Q: What does HSE06 ΔSCF on r2SCAN+rVV10 geometries give for an O atom (bonded to C) of intact adsorbed CO on amorphous HfO2 with 6.7 OH groups/nm² (adsorbed at an areal density of 0.84/nm²) (remark: its lab check passed, but had no case like this; one small patch, and a learned potential made the glass; less sure, as electrons probably drifted into a level that the hole pulls down)?
A: The O 1s BE (vs. E_vac of the adsorbate-free surface, one-point calibration to experiment) is 540.34 eV and the XPS chemical shift of O 1s from the substrate component is 5.99 eV.

Task: estimate the r2SCAN-D4/SMD//B3LYP-D4 result for hydrolytic Si–Si scission of SiH2(OH)-Si(GeH3)3, a cluster model for SiGe, in water (direct mechanism in pure water, no adduct, 3 extra explicit H2O) (remark: this method missed its lab check; the change with temperature is unreliable).
Answer: log10 of the reaction rate per bond in 1/s from the Eyring equation for pure water at 80 °C -0.4 and log10 of the reaction rate per bond in 1/s from the Eyring equation for pure water at 160 °C 0.3

Task: estimate the r2SCAN+rVV10 result for ZrO2:(Ga,Nb) in the polar Pca2₁ phase, on 6.25% and 6.25% of cation sites respectively (zero stress, one Zr28Ga2Nb2O64 special quasirandom structure (SQS)) (remark: not checked against measurements).
Answer: bulk modulus (Voigt–Reuss–Hill average) 191 GPa and polycrystalline shear modulus in the Hill approximation 99 GPa

Q: What does optB86b-vdW on r2SCAN geometries give for a silicon substitutional on hafnium in cubic hafnium nitride (space group Fm-3m, cubic) (remark: not checked against measurements)?
A: The solution energy of Si relative to bulk Si and bulk Hf is 4.69 eV.

Task: estimate the r2SCAN + T-matrix result for an iron substitutional on silicon in 4H-silicon carbide (4H phase, neutral defect on the Si h site) (remark: not checked against measurements).
Answer: resonant frequency of phonon–defect scattering 6.9 THz

Task: estimate the LAK with a full core hole on r2SCAN geometries result for an O atom (neighbours In at 2.09 Å (which has 5 O), In at 2.21 Å (6 O), In at 2.22 Å (6 O), In at 2.45 Å (6 O)) in amorphous InGaZnO4 of low density (5.53 g/cm³) (defect-free, quenched sample 2, 1 eV broadening, energy scale calibrated to ZnO's measured peak) (remark: such values missed their lab check; a learned potential made the glass).
Answer: oxygen K-edge XAS onset (0.25 Mb cross-section threshold) 530.96 eV, O K-edge absorption centroid position in the 528–548 eV window 538.14 eV, E_peak (O K-edge XAS, peak 1 of 3) 533.0 eV, energy position of oxygen K-edge XANES peak 2 of 3 538.3 eV and position of the 3rd of 3 oxygen K-edge X-ray absorption peaks 545.8 eV

Task: estimate the rev-vdW-DF2 on r2SCAN+rVV10 geometries result for one H2O molecule in Si-rich a-SiN:H with 13 at.% H (Si52N56H16 model) (remark: not checked against measurements; the glass is a bond-switching model; for the intact gas, which may also react with the glass; may be too low, as a cell with no path isn't counted).
Answer: barrier to permeation (highest point of the easiest path through the glass, relative to the free gas, median from one cell) 4.20 eV and barrier to diffusion (highest point of the easiest path through the glass, relative to the lowest site, median from one cell) 4.74 eV

Task: estimate the PBE0-D3(BJ)/SMD//B3LYP-D4 result for the rupture of the Si–N bond of Si(OH)3-NHSiH3 (a molecular model of silicon nitride) by the OH⁻ anion together with the N(CH3)4⁺ cation in water (microsolvated by 3 additional H2O, c(preassociated etchant) = 1 mol/L, competing associative path, not the lowest path found) (remark: this method missed its lab check; ωB97M-V's Si-N barriers are far below those from measured etch rates).
Answer: ΔG‡ at 25 °C (maximum rise in G from the reactants or any prior minimum) 68.4 kJ mol⁻¹

Task: estimate the ωB97M-V/SMD//B3LYP-D4 with no outer waters result for aqueous-phase [Mn(NH3)(H2O)5]3+ (six-coordinate octahedral, quintet spin state).
Answer: Wiberg bond index between Mn and coordinated ammonia 0.53, lowest Wiberg index between manganese and an aqua ligand 0.23 and max Wiberg BO for Mn–aqua bonds 0.34

Task: estimate the r2SCAN+rVV10 result for CF3 adsorbate on TiN(111) capped with a saturated NH layer in place of the next N layer (undissociated, 1.08 molecules/nm²) (remark: not checked against measurements; an idealized termination; a bond of the surface opens).
Answer: adsorption energy, defined as E(adsorbate/surface) − E(surface) − E(free adsorbate) -2.42 eV

Task: estimate the PBE0-D3(BJ)//ωB97X-D3(BJ) result for the reaction NiHCl(g) → NiCl(g) + H(g) (remark: not checked against measurements).
Answer: energy required to break the bond at T = 0 K 2.41 eV

Q: What does DD-RSH-CAM give for carbon in an interstitial position in zinc selenide (remark: a lower state may be missing; this method missed its lab check on levels)?
A: The zero-phonon energy for electron capture at a centre of charge +1 is 1.82 eV, the reorganization energy for electron capture by the q = +1 defect is 0.61 eV, the ⟨ħω⟩ (e⁻ capture, initial q = +1) is 49 meV, the classical barrier for nonradiative electron capture in the +1 charge state is 0.59 eV, the emission peak energy for radiative electron capture in charge state +1 is 1.21 eV and the 300 K emission peak width (FWHM) for capture of a CBM electron by the +1 charge state is 0.47 eV.